First-principles data

Crystal	Symmetry	Method	Result
NbRhTe5	Cmcm	r2SCAN+rVV10	average partial charge on rhodium by Bader partitioning -0.23 e; average partial charge on niobium by Bader partitioning 1.26 e; average partial charge on tellurium by Bader partitioning -0.21 e
FeRh5Ir6	Immm	DFT-r2SCAN	average partial charge on iron by Bader partitioning 0.85 e; average partial charge on rhodium by Bader partitioning 0.08 e; average partial charge on iridium by Bader partitioning -0.21 e